r²SCAN run on Cu3 Rh1 Sr1 (space group Cmcm, #63) finished: max. atomic-sphere spin moment ms = 0.43 μ_B
r²SCAN run on Fe6 Sc1 Sn6 (space group P6/mmm, #191) finished: max. atomic-sphere spin moment ms = 2.70 μ_B, energy of the lowest competing magnetic order relative to the lowest altermagnetic order = -302 meV per magnetic atom
r²SCAN run on Ba1 Ga9 Mn2 (space group P6/mmm, #191) finished: max. atomic-sphere spin moment ms = 2.53 μ_B
r²SCAN run on Al7 Mn5 Y1 (space group Cm, #8) finished: max. atomic-sphere spin moment ms = 3.26 μ_B
r²SCAN run on V2Co2Pd (space group P4/mbm) finished: max. atomic-sphere spin moment ms = 0.70 μ_B, mean spin-splitting energy over the uppermost 1 eV of the occupied bands = 0.046 eV, splitting between spin-up and spin-down bands averaged over the bottom 1 eV of empty states = 0.048 eV, largest transport spin polarization = 22 %, energy of the lowest competing magnetic order relative to the lowest altermagnetic order = -0.7 meV per magnetic atom
r²SCAN run on F6 Ir1 K1 (space group R-3, #148) finished: max. atomic-sphere spin moment ms = 0.90 μ_B
r²SCAN run on Au1 Ni1 V6 (space group Pm-3, #200) finished: max. atomic-sphere spin moment ms = 0.78 μ_B
r²SCAN run on Cr1 Ni6 Ti1 (space group P-6m2, #187) finished: max. atomic-sphere spin moment ms = 2.52 μ_B